Simulation summary

| Formula | Space group | Case | Theory | Remark | e²Qq/h of ¹¹⁵In [MHz] | Spin-up minus spin-down electron count in the atom's Voronoi cell [electrons] |
|---|---|---|---|---|---|---|
| Ga1 In1 O4 Zn1 | P2/m | (Li_{Zn}–N_{O}) defect complex, Ga and Zn ordered in rows, charge +1, spin 1/2, on the O site with 2 Ga and 2 Zn at a mean 2.03 Å, about C1 symmetry, nucleus: In with 6 O at 2.09 to 2.28 Å, 3.02 Å from the atom with the most spin | PBEsol on HSE06 geometries | this charge is never the stable one | 120 | 0.001 |
| bixbyite In2O3 | Ia-3 | (Zn_{In}–V_{In}) defect complex, charge -1, spin 1/2, on the In site with 6 O at a mean 2.18 Å and the In site with 6 O at a mean 2.19 Å, about C1 symmetry, nucleus: In with 5 O at 2.09 to 2.20 Å, 3.36 Å from the atom with the most spin | PBEsol on HSE06 geometries | - | 296 | 0.001 |